According to r2SCAN meta-GGA, an isolated H impurity in HfTi4N6 (Cmcm, orthorhombic) has a solution energy of H on the N site of 1.60 eV, a heat of solution of hydrogen on the nitrogen sublattice at the solubility limit of 2.05 eV and a H_N defect relaxation volume ΔV_rel of -0.7 Å³. At the r2SCAN meta-GGA level, a dilute H solute in Ta2GaN (P63/mmc) shows a solution energy of H on the N site of -0.36 eV, a heat of solution of hydrogen on the nitrogen sublattice at the solubility limit of -0.36 eV and a H_N defect relaxation volume ΔV_rel of -0.3 Å³.